Computed values

When CoNa3O2 [#136] is calculated with r2SCAN, the formation enthalpy is -1.26 eV atom⁻¹. We ran r2SCAN on GaPt14Mn [#38] and found that its formation enthalpy is -0.20 eV atom⁻¹. When MnPuF6·3H2O [Cc] is calculated with r2SCAN+U, the formation enthalpy is -2.26 eV atom⁻¹. When IrYGe [#129] is calculated with r2SCAN, the formation enthalpy is -0.93 eV atom⁻¹.